Calculated properties

PW91 gives HfOs (Pm-3m) a density of states N(E) averaged over approximately EF ± 0.2 eV of 0.142 states/eV per atom.

WC gives intermetallic NaCd (Pmmn) (-2.4% uniaxial strain parallel to [100]) a density of states N(E) averaged over approximately EF ± 0.2 eV of 0.384 states/eV per atom, an energy relative to the unstrained structure of 2.421 meV/atom and a σ_uniaxial (tensile > 0) of -1.046 GPa.

PBE predicts that CuO (copper oxide) (P63mc) has a density of states N(E) averaged over approximately EF ± 0.2 eV of 1.220 states/eV per atom and an average band velocity magnitude at EF of 2.228 10⁵ m/s.

LDA predicts that C1 N4 Ti4 V1 (R3m) (biaxially strained by -0.75% in the (0001) plane) has a density of states N(E) averaged over approximately EF ± 0.2 eV of 0.439 states/eV per atom, an energy relative to the unstrained structure of 2.072 meV/atom and an average of the two in-plane principal stresses (tension taken as positive) of -4.853 GPa.

r²SCAN predicts that Cu3AsSe2S2 (Cmm2) (on the lattice of Cu3TaSe2S2) (remark: doubtful) has a density of states N(E) averaged over approximately EF ± 0.2 eV of 0.247 states/eV per atom.

LDA predicts that SnP2 (tin phosphide) (P21/m) (remark: doubtful) has a density of states N(E) averaged over approximately EF ± 0.2 eV of 0.150 states/eV per atom.

rVV10 gives SrCePdO4 (strontium cerium palladium oxide) (I4mm) (at the lattice parameters of SrCeNiO4) (remark: doubtful) a density of states N(E) averaged over approximately EF ± 0.2 eV of 0.981 states/eV per atom.

RPBE predicts that ordered Hf0.2Zr0.4Ti0.4N (R-3m) (-2% uniaxial strain parallel to [0001]) has a density of states N(E) averaged over approximately EF ± 0.2 eV of 0.348 states/eV per atom.

PBE gives intermetallic IrNi2Au (Pmmm) (at p = 1.5 GPa) a density of states N(E) averaged over approximately EF ± 0.2 eV of 1.476 states/eV per atom, an average band velocity magnitude at EF of 2.057 10⁵ m/s, a spin polarization near the Fermi level of -0.51 % and a largest atomic spin magnetic moment of 0.304 μ_B.

PBE predicts that LaRu2Ge2 (I4/mmm) has a density of states N(E) averaged over approximately EF ± 0.2 eV of 0.462 states/eV per atom.

PBEsol predicts that Na2NdBiSb (sodium neodymium bismuth antimonide) (P4/nmm) has a density of states N(E) averaged over approximately EF ± 0.2 eV of 1.132 states/eV per atom, a spin polarization near the Fermi level of 91.10 % and a largest atomic spin magnetic moment of 3.317 μ_B.

r2SCAN+SOC predicts that NiSe (nickel selenide) (P42/mmc) (-3% uniaxial strain parallel to [001]) (remark: doubtful: the average over energy may be far from the value at the Fermi level itself, and can even change the other way) has a density of states N(E) averaged over approximately EF ± 0.2 eV of 0.215 states/eV per atom.